{"formula": "θ-aluminum oxide", "case": "diffusion of Al-site Y via Al vacancies, path: the lowest for long-range travel along one line, charge -3", "xc": "DFT-PBEsol", "remark": "a rival form or path lies close; not checked against measurements", "volume of migration, defined as +∂Em/∂p [Å³]": 2.0, "∂Em/∂ε_biax in the (001) plane, tensile strain positive [meV/%]": -34, "dE_m/dε (uniaxial stress ∥ [100], tensile ε > 0) [meV/%]": 231}
{"formula": "rock-salt magnesia", "case": "diffusion of O-site C via O vacancies, path: the lowest for long-range travel, charge -2", "xc": "DFT-r2SCAN", "remark": "a rival form or path lies close; not checked against measurements", "volume of migration, defined as +∂Em/∂p [Å³]": 8.3, "strain derivative of the migration barrier for biaxial strain in the (001) plane (tensile positive), minimum over orientations [meV/%]": -207, "strain derivative of the migration barrier for biaxial strain in the (001) plane (tensile positive), maximum over orientations [meV/%]": -76, "min. dE_m/dε over orientations (uniaxial stress ∥ [110], tensile ε > 0) [meV/%]": -223, "max. dE_m/dε over orientations (uniaxial stress ∥ [110], tensile ε > 0) [meV/%]": 27}
{"formula": "zinc-blende gallium(III) arsenide", "sg": "F-43m", "case": "interstitial Mn (Mn_i) diffusion, path: the lowest for long-range travel, charge +1", "xc": "DFT-PBEsol", "remark": "a rival form or path lies close; the same calculation in r2SCAN missed its lab check", "volume of migration, defined as +∂Em/∂p [Å³]": 2.8, "strain derivative of the migration barrier for biaxial strain in the (001) plane (tensile positive), minimum over orientations [meV/%]": -20, "strain derivative of the migration barrier for biaxial strain in the (001) plane (tensile positive), maximum over orientations [meV/%]": 0, "min. dE_m/dε over orientations (uniaxial stress ∥ [110], tensile ε > 0) [meV/%]": -14, "max. dE_m/dε over orientations (uniaxial stress ∥ [110], tensile ε > 0) [meV/%]": 14}
{"formula": "anatase titania", "sg": "I4_1/amd", "case": "interstitial Ru (Ru_i) diffusion, path: the lowest for long-range travel, charge +4", "xc": "DFT-r2SCAN", "remark": "a rival form or path lies close; not checked against measurements", "volume of migration, defined as +∂Em/∂p [Å³]": -0.9}
{"formula": "cubic scandia", "sg": "Ia-3", "case": "interstitial H (H_i) diffusion, path: the lowest for long-range travel, charge -1", "xc": "DFT-PBEsol", "remark": "a rival form or path lies close; not checked against measurements", "volume of migration, defined as +∂Em/∂p [Å³]": 1.4, "strain derivative of the migration barrier for biaxial strain in the (001) plane (tensile positive), minimum over orientations [meV/%]": -44, "strain derivative of the migration barrier for biaxial strain in the (001) plane (tensile positive), maximum over orientations [meV/%]": 28, "min. dE_m/dε over orientations (uniaxial stress ∥ [110], tensile ε > 0) [meV/%]": -58, "max. dE_m/dε over orientations (uniaxial stress ∥ [110], tensile ε > 0) [meV/%]": 36}
{"formula": "θ-tantalum mononitride", "case": "diffusion of Ta-site Co via Ta vacancies, path: the lowest for long-range travel within one plane", "xc": "DFT-PBEsol", "remark": "a rival form or path lies close; a doubtful electronic state; not checked against measurements", "volume of migration, defined as +∂Em/∂p [Å³]": 3.3, "∂Em/∂ε_biax in the (001) plane, tensile strain positive [meV/%]": -155, "min. dE_m/dε over orientations (uniaxial stress ∥ [100], tensile ε > 0) [meV/%]": -110, "max. dE_m/dε over orientations (uniaxial stress ∥ [100], tensile ε > 0) [meV/%]": 56}
{"formula": "rhombohedral perovskite LAO", "case": "interstitial As (As_i) diffusion, path: the lowest for long-range travel, charge +3", "xc": "DFT-HSE06", "remark": "rough, as the host's stress is far from linear; an unconfirmed saddle; not checked against measurements", "volume of migration, defined as +∂Em/∂p [Å³]": -0.1, "∂Em/∂ε_biax in the (001) plane, tensile strain positive [meV/%]": 6, "min. dE_m/dε over orientations (uniaxial stress ∥ [100], tensile ε > 0) [meV/%]": -64, "max. dE_m/dε over orientations (uniaxial stress ∥ [100], tensile ε > 0) [meV/%]": 121}